crystal	space group	case	theory	result
NiBa$_{2}$Ge	R3m, #160	(11-20) face, 4.3 Å thick	DFT-HSE06	WF 2.5 eV
BiPdMg$_{2}$	P4/mmm, #123	Ag$_{\mathrm{Mg}}$ center, 1 in every 16 substituted	DFT (LDA)	density of states N(E) averaged over approximately E$_{F}$ ± 0.4 eV 0.354 states/eV per atom
Zn$_{3}$Zr	P6$_{3}$/mmc, #194	Sc$_{\mathrm{Zr}}$ center, 1 in every 6 substituted	DFT-r2SCAN	density of states N(E) averaged over approximately E$_{F}$ ± 0.4 eV 0.381 states/eV per atom
4Hb-TaS$_{2}$	-	-	BEEF-vdW	density of states N(E) averaged over approximately E$_{F}$ ± 0.4 eV 0.523 states/eV per atom